Computed values

Formula & Symmetry & System & Functional & Remark & Result & expt. \\
\hline
ZrTaIrZn & P4mm & - & DFT-PBEsol & - & average DOS within approximately ±0.2 eV of the Fermi level 0.808 states/eV per atom; Fermi velocity averaged over the Fermi surface 3.496 10⁵ m/s & - \\
zinc-blende GaSb & F-43m & - & DFT (LDA) & - & Vickers hardness (empirical model) 5.202 GPa; longitudinal sound velocity vl (polycrystalline) 4.212 km s⁻¹; transverse wave speed cT in a polycrystalline solid 2.454 km s⁻¹; Debye temperature from elastic constants 267.6 K & Knoop hardness 450 kgf/mm² (300 K), longitudinal speed of sound 4.3 km/s, transverse speed of sound 2.52 km/s, Debye temperature 266 K \\
TaMo & No. 65 & +2.25% (100) biaxial strain, out-of-plane dimension fixed & DFT-PBE & - & average nearest-neighbor distance 2.806 Å; shortest Mo–neighbor distance in the first coordination shell 2.806 Å; largest Mo–ligand distance in the first coordination shell 2.881 Å & - \\
FeCoNi2 & No. 51 & using the FePtNi2 cell parameters & DFT-PBEsol & - & spin polarization near EF -64.83 %; largest local magnetic moment (spin contribution) 2.896 Bohr magnetons & - \\
CuGaO2 (copper gallium oxide) & No. 99 & - & PBE+D3(BJ) & - & a-axis lattice constant 3.925 Å; mass per unit volume 5.660 g/cc; average nearest-neighbor distance 1.993 Å & CuGaO2 (R-3m): density 6.034 g/cm³ (X-ray) \\
GeSn2N4 & P21/m & +1.8% shear strain between [100] and [010] & r²SCANh & - & computed band-gap energy 1.70 eV & - \\
CdCl2 (cadmium chloride) & No. 166 & - & DFT (LDA) & - & ε∞ (isotropic average) 3.627; isotropically averaged refractive index n(λ → ∞) 1.904; ne − no -0.187 & refractive index 1.85 (at 589 nm, middle principal value) \\
PdCoSi4 & No. 123 & - & DFT (LDA) & - & average DOS within approximately ±0.2 eV of the Fermi level 0.217 states/eV per atom & - \\
CaPbF4 & No. 123 & - & DFT (LDA) & - & V/N 14.3 Å³/atom & - \\
cubic cesium lead fluoride & - & (001)-plane biaxial strain: -0.75% & PBE+D3 & - & total energy per atom referenced to zero strain 0.814 meV per atom; average in-plane stress (σxx + σyy)/2 (tensile > 0) -0.762 GPa & - \\
BiFeO3 & R3c & - & DFT-PBEsol & not the ground state; doubtful & spin polarization near EF -64.03 % & - \\
Sn3STe2 & No. 139 & - & MACE-MPA-0 (machine-learned potential) & - & bulk elastic modulus 41 GPa & - \\
NaGe2N3 & No. 36 & under uniaxial strain of -2.25% in the [010] direction & MACE-MPA-0 (machine-learned potential) & - & total energy per atom referenced to zero strain 3.565 meV per atom; uniaxial stress σ (positive in tension) -4.110 GPa & - \\
ZrSnSe4 & No. 12 & under uniaxial strain of +2% in the [001] direction & PBE+D3(BJ) & - & V/N 25.3 Å³/atom & - \\
CsScF4 & I-4m2 & - & RPBE & doubtful: it relaxed to a cell whose proportions differ from the given one's by over 8% & V/N 25.1 Å³/atom & - \\
TaNb3As2P2 & No. 25 & - & AM05 & - & average DOS within approximately ±0.2 eV of the Fermi level 0.171 states/eV per atom & - \\